{"formula": "free-standing 2H-WS2 monolayer with Sn at the W site", "xc": "rev-vdW-DF2", "remark": "such values missed their lab check", "(2−/1−) level relative to the valence band maximum [eV]": 1.89, "(2−/1−) level's depth below the conduction band minimum [eV]": -0.03, "Fermi-level position of the -1/-2 charge-state transition, with the vacuum level as zero [eV]": -4.04}
{"formula": "periclase (MgO)", "case": "P(O), net spin 1 μB at charge 0 and 0 μB at charge -1", "xc": "HSE06", "(1−/0) level relative to the valence band maximum [eV]": 3.14, "(1−/0) level's depth below the conduction band minimum [eV]": 3.40}
{"formula": "HfZrO4", "sg": "Cmmm", "case": "interstitial As", "xc": "HSE06", "remark": "a lower state may be missing; the guest may have taken a host atom's site; the host's gap may be too narrow; this method missed its lab check", "(1−/3+) level relative to the valence band maximum [eV]": 3.58, "(1−/3+) level's depth below the conduction band minimum [eV]": 1.74}
{"formula": "O2 on Se's site in free-standing monolayer 1T-SnSe2", "xc": "r2SCAN+rVV10", "remark": "one charge is never the lowest in HSE06 (negative U); such values missed their lab check", "(0/1+) level relative to the valence band maximum [eV]": -0.13, "(0/1+) level's depth below the conduction band minimum [eV]": 1.23, "Fermi-level position of the +1/0 charge-state transition, with the vacuum level as zero [eV]": -6.46}
{"formula": "C-type Sc2O3", "case": "Si(i)", "xc": "G0W0@r2SCAN + r2SCAN relaxation energies", "remark": "a lower state may be missing; the host's gap may be too narrow; not converged with the cell's size; not checked against measurements", "(0/2+) level relative to the valence band maximum [eV]": 4.88}
{"formula": "Al-for-In substitution in a freestanding monolayer of InSe", "xc": "r2SCAN+rVV10", "remark": "the carrier is lower when delocalised; such values missed their lab check", "(1+/2+) level relative to the valence band maximum [eV]": -0.91, "(1+/2+) level's depth below the conduction band minimum [eV]": 2.99, "Fermi-level position of the +2/+1 charge-state transition, with the vacuum level as zero [eV]": -7.18}
{"formula": "Al7ScN8", "sg": "Cm, #8", "case": "Mo(i), an ordered alloy", "xc": "r2SCAN with HSE06 band edges", "remark": "a lower state may be missing; less sure for a partly filled d or f shell; an unsure finite-size correction; a charge may not be stable; the host's gap may be too narrow", "(4+/5+) level relative to the valence band maximum [eV]": 0.92, "(4+/5+) level's depth below the conduction band minimum [eV]": 4.42, "(3+/4+) level relative to the valence band maximum [eV]": 0.97, "(3+/4+) level's depth below the conduction band minimum [eV]": 4.37}
{"formula": "Si-I", "case": "V(Si)-Cl(i), net spin 1 μB at charge +2 and 0 μB at charge +1", "xc": "DD-r2SCAN", "remark": "may be a broken-symmetry spin state", "(1+/2+) level relative to the valence band maximum [eV]": 0.09, "(1+/2+) level's depth below the conduction band minimum [eV]": 1.06}
{"formula": "ZnGaInO4", "sg": "P2/m, #10", "case": "F(i)-F(i), with its cations ordered, in its lowest form at each charge", "xc": "r²SCAN", "remark": "not checked against measurements", "(2−/0) level relative to the valence band maximum [eV]": 0.93, "pressure coefficient of ε(0/-2) − EV [meV/GPa]": -16, "rate of change with pressure of EC − ET for the (0/-2) level [meV/GPa]": 36}
{"formula": "h-BN", "sg": "P63/mmc, #194", "case": "Sb(B)", "xc": "G0W0@r2SCAN + r2SCAN+rVV10 relaxation energies", "remark": "a charge may not be stable; an unsure finite-size correction; the host's gap may be too narrow; not converged with the cell's size; not checked against measurements", "(1+/2+) level relative to the valence band maximum [eV]": 0.42}
{"formula": "InSb-I", "case": "Sn(Sb)", "xc": "DD-RSH-CAM", "remark": "an unsure finite-size correction; spin-orbit coupling matters here, and is left out; may be too deep; this method missed its lab check", "(1−/0) level relative to the valence band maximum [eV]": 0.15, "(1−/0) level's depth below the conduction band minimum [eV]": 0.28}
{"formula": "O interstitial in amorphous In-Zn-O (In:Zn = 1:3)", "case": "at a site where it rests at charge 0 as a peroxide ion, with O bonded to Zn at 1.98 Å, In at 2.13 Å, and O bonded to Zn at 1.95 Å, Zn at 2.16 Å, Zn at 2.19 Å", "xc": "HSE06", "remark": "a learned potential made the glass; not checked against measurements, and a related check on crystals missed; one site in one model", "(2−/0) level relative to the valence band maximum [eV]": 1.32}
{"formula": "beta-SiC", "case": "Co(C)", "xc": "r2SCAN with HSE06 band edges", "remark": "less sure for a partly filled d or f shell; this method missed its lab check", "(1+/2+) level relative to the valence band maximum [eV]": 0.57, "(1+/2+) level's depth below the conduction band minimum [eV]": 1.66}
{"formula": "2H-WSe2", "sg": "P63/mmc, #194", "case": "Al(W)", "xc": "r2SCAN+rVV10 with HSE06 band edges", "remark": "the carriers may be the host's own; this method missed its lab check", "(1−/0) level relative to the valence band maximum [eV]": 0.56, "(1−/0) level's depth below the conduction band minimum [eV]": 0.94, "(2−/1−) level relative to the valence band maximum [eV]": 1.03, "(2−/1−) level's depth below the conduction band minimum [eV]": 0.47}
{"formula": "2H-MoSe2", "case": "H(i)", "xc": "G0W0@r2SCAN + r2SCAN+rVV10 relaxation energies", "remark": "a charge may not be stable; a doubtful quasiparticle; not converged with the cell's size; not checked against measurements", "(1−/0) level relative to the valence band maximum [eV]": 1.28}
{"formula": "an adatom of S on the Se face on free-standing monolayer WSSe (Janus 2H)", "xc": "rev-vdW-DF2", "remark": "the same atoms are lower as another defect; such values missed their lab check", "(1−/0) level relative to the valence band maximum [eV]": 1.92, "(1−/0) level's depth below the conduction band minimum [eV]": -0.18, "Fermi-level position of the 0/-1 charge-state transition, with the vacuum level as zero [eV]": -3.72}